DFT results

crystal & symmetry & system & method & remark & result \\
\hline
Rb$_2$VCl$_3$F & Immm & (1 0 0) face, 4.2 Å slab & PBEsol+DMFT & not the ground state & largest paramagnetic-state d-shell local moment at long times 2.963 Bohr magnetons; maximum instantaneous local moment of a d shell 3.014 Bohr magnetons \\
Ca$_2$Rh$_3$AlSi$_4$ & P$\bar{4}$m2 & - & PBEsol+DMFT & - & largest paramagnetic-state d-shell local moment at long times 0.060 Bohr magnetons; maximum instantaneous local moment of a d shell 1.153 Bohr magnetons \\
orthorhombic CuGeO3 & Pmma & Ag substituting for Ge, 1 in 8 & PBEsol+DMFT & not the ground state & largest paramagnetic-state d-shell local moment at long times 0.957 Bohr magnetons; maximum instantaneous local moment of a d shell 0.987 Bohr magnetons \\
Ca$_4$Al$_5$NiO$_{13}$ & P1 & small pair separation & PBEsol+DMFT & - & largest paramagnetic-state d-shell local moment at long times 2.683 Bohr magnetons; maximum instantaneous local moment of a d shell 2.730 Bohr magnetons \\
HoTiGe & P4/nmm & - & PBEsol+DMFT & - & largest paramagnetic-state d-shell local moment at long times 0.319 Bohr magnetons; maximum instantaneous local moment of a d shell 1.658 Bohr magnetons; quasiparticle mass renormalisation 1.231 \\
alpha-NiMoO$_4$ & - & Nb on the Mo site (site 2 of 2), 25% Nb substitution & PBEsol+DMFT & - & largest paramagnetic-state d-shell local moment at long times 1.818 Bohr magnetons; maximum instantaneous local moment of a d shell 1.880 Bohr magnetons \\
infinite-layer BaCuO$_2$ & - & - & PBEsol+DMFT & - & largest paramagnetic-state d-shell local moment at long times 0.099 Bohr magnetons; maximum instantaneous local moment of a d shell 0.675 Bohr magnetons \\
TaCo4Ag & F-43m & neutral Ag-on-Ta antisite, 24-atom cell & PBEsol+DMFT & - & largest paramagnetic-state d-shell local moment at long times 0.627 Bohr magnetons; maximum instantaneous local moment of a d shell 1.548 Bohr magnetons \\
Heusler Co$_2$MnGa & Fm$\bar{3}$m & In on the Mn site, 1/8 substitution & PBEsol+DMFT & - & largest paramagnetic-state d-shell local moment at long times 3.348 Bohr magnetons; maximum instantaneous local moment of a d shell 3.549 Bohr magnetons \\
CsNiC$_2$N$_2$Cl & I4/mmm & - & PBEsol+DMFT & - & largest paramagnetic-state d-shell local moment at long times 1.791 Bohr magnetons; maximum instantaneous local moment of a d shell 1.863 Bohr magnetons \\
MgTi$_2$Nb & P4/mmm & (1 1 0) face, 4.7 Å slab & PBEsol+DMFT & - & largest paramagnetic-state d-shell local moment at long times 0.292 Bohr magnetons; maximum instantaneous local moment of a d shell 1.836 Bohr magnetons; quasiparticle mass renormalisation 1.241 \\
Fe3Si & Fm-3m & Zr substituting for Fe (next to 4 Fe and 4 Si), 1 in 24 & PBEsol+DMFT & - & largest paramagnetic-state d-shell local moment at long times 2.354 Bohr magnetons; maximum instantaneous local moment of a d shell 2.615 Bohr magnetons \\
CrCuAl2 & P4/mmm & neutral Al-on-Cr antisite, 32-atom cell & PBEsol+DMFT & - & largest paramagnetic-state d-shell local moment at long times 1.912 Bohr magnetons; maximum instantaneous local moment of a d shell 2.638 Bohr magnetons \\
NdNiSb2 & P4/nmm & - & PBEsol+DMFT & - & largest paramagnetic-state d-shell local moment at long times 0.085 Bohr magnetons; maximum instantaneous local moment of a d shell 0.958 Bohr magnetons; quasiparticle mass renormalisation 1.208 \\
FePd$_8$ & I4/mmm & - & PBEsol+DMFT & - & largest paramagnetic-state d-shell local moment at long times 3.092 Bohr magnetons; maximum instantaneous local moment of a d shell 3.189 Bohr magnetons \\
TiMn2Pt & P4/mmm & neutral Pt vacancy, 32-atom cell & PBEsol+DMFT & - & largest paramagnetic-state d-shell local moment at long times 3.143 Bohr magnetons; maximum instantaneous local moment of a d shell 3.403 Bohr magnetons \\